At the r2SCAN+rVV10 level, the reaction Si-O + HBr → Si-Br + H-O of one molecule with one Si-O bond in amorphous SiO2 with one OH group to six Si (modelled as Si36O75H6) (at one 1.59 Å bond picked as typical, with the attacked Si bonded to 4 O, and the leaving O to 2 Si at an angle of 172° to the bond) (remark: this method missed its lab check on reaction energies; the glass is a bond-switching model; the attacked bond doesn't fully break) shows a ΔG_rxn (25 °C, each gas at 1 bar) of 1.89 eV, a ΔG_rxn (400 °C, each gas at 1 bar) of 2.49 eV and a ΔG_rxn (900 °C, each gas at 1 bar) of 3.26 eV. At the r2SCAN+rVV10 level, the band of the rock of NH2 bonded to N and Rh (mixed with the twist of NH2 bonded to N and Rh; bend of NH bonded to N and two Rh; one mode per cell) at the reacting site after the step N2H4 → NHNH2* + H* (N2H4 dissociates at a bond to H) on bare rhodium (111) substrate (cell area 1.0 nm²) (remark: the product may have lower forms) shows a relative weight of the specified vibration in the band of 53 %. According to RPBE ΔSCF on r2SCAN+rVV10 geometries, a surface Ti atom (bonded to 5 N, and to O of the adsorbate; 0.2 Å above the adsorbate-free surface's top heavy atom) beside the adsorbed product of the step H2O → OH* + H* (H2O dissociates at a bond to H) on bare (100) face of TiN (θ = 0.86 nm⁻²) (remark: its lab check passed, but had no case like this; the product may have lower forms) has a XPS chemical shift of Ti 2p3/2 from the substrate component of 0.76 eV. According to r2SCAN ΔSCF on r2SCAN+rVV10 geometries, an O atom (bonded to C and Ru, and to Mo of the surface; one of 3 alike) of intact adsorbed Ru(acac)3 on bare Mo(110) slab (θ = 0.65 nm⁻²) (remark: not checked against measurements; partly dissociated, with a bond stretched by over 18%; at best metastable, as a reacted form is lower) has a work-function-corrected O 1s binding energy shift vs. O with 2 bonded H neighbours in H2O vapour (Φ of the adsorbate-free surface added) of -3.74 eV, an O 1s binding-energy shift excluding final-state relaxation, with the pre-adsorption surface work function added (reference: O bonded to 2 H in gas-phase H2O) of 1.69 eV and a final-state (FS) term of the O 1s CLS (ref. O bound to 2 H in H2O gas, adsorbate-free surface WF added) of -5.43 eV.